Computed values

The neutral point defect Ge_Si (site 5 of 8) in C3GeSi8 [#156] (calculated in a cell of 36 atoms) was studied in GFN1-xTB (tight binding), where its electronic DOS in a window of about ±0.4 eV centered on the Fermi energy equals 0.162 states/eV per atom.

Within PBEsol, the point defect Ge_Si (next to 4 Pd, 4 Si and 3 Ti) in PdSi2Ti [#31] (1 of 16 replaced) is found to have an electronic DOS in a window of about ±0.4 eV centered on the Fermi energy of 0.458 states/eV per atom.

Within LAK, GeSi5P4N4 [Pm] is found to have an electronic DOS in a window of about ±0.4 eV centered on the Fermi energy of 0.061 states/eV per atom.

Li substituting for Ga in Be4ReGa [F-43m] (1 in 8) was studied in PBE, where its electronic DOS in a window of about ±0.4 eV centered on the Fermi energy equals 0.463 states/eV per atom.

AsSiTa [#129] was studied in PBE, where its electronic DOS in a window of about ±0.4 eV centered on the Fermi energy equals 0.238 states/eV per atom.

Sb2SiZn [#160] was studied in r²SCAN, where its electronic DOS in a window of about ±0.4 eV centered on the Fermi energy equals 0.207 states/eV per atom.

Within LDA, Zr substituting for Hf in HfNi2Si2 [I4/mmm] (1 in 5) is found to have an electronic DOS in a window of about ±0.4 eV centered on the Fermi energy of 0.549 states/eV per atom.

Sc substituting for Nb (3-fold site) in Ti3Nb3Al2C4 [P-3m1] (11.1% Sc) was studied in PBE+rVV10L, where its electronic DOS in a window of about ±0.4 eV centered on the Fermi energy equals 0.352 states/eV per atom.

Within r²SCAN, the neutral point defect V_Zr (next to 3 C and 3 N) in CHfN2Zr2 [#156] (calculated in a cell of 24 atoms) is found to have an electronic DOS in a window of about ±0.4 eV centered on the Fermi energy of 0.167 states/eV per atom.

Within MS2, Cd substituting for Al in RhCuAl4 [I422] (1 in 16) is found to have an electronic DOS in a window of about ±0.4 eV centered on the Fermi energy of 0.418 states/eV per atom.

GePd2 [#157] was studied in PBEsol, where its electronic DOS in a window of about ±0.4 eV centered on the Fermi energy equals 0.239 states/eV per atom.

The point defect W_Ti in B2 RuTi (x_W = 25%) was studied in LDA (remark: doubtful), where its electronic DOS in a window of about ±0.4 eV centered on the Fermi energy equals 0.792 states/eV per atom.

The neutral point defect V_Nb (next to 6 N) in CN2Nb3 [#187] (calculated in a cell of 24 atoms) was studied in r²SCAN, where its electronic DOS in a window of about ±0.4 eV centered on the Fermi energy equals 0.350 states/eV per atom.

La2Sn3Zn6 [#189] was studied in r²SCAN, where its electronic DOS in a window of about ±0.4 eV centered on the Fermi energy equals 0.199 states/eV per atom.

The neutral point defect V_Ge in hexagonal GeSb2Te4 (calculated in a cell of 28 atoms) was studied in optB88-vdW, where its electronic DOS in a window of about ±0.4 eV centered on the Fermi energy equals 0.463 states/eV per atom.

ordered Hf0.5Zr0.5C [#59] was studied in PBE, where its electronic DOS in a window of about ±0.4 eV centered on the Fermi energy equals 0.144 states/eV per atom.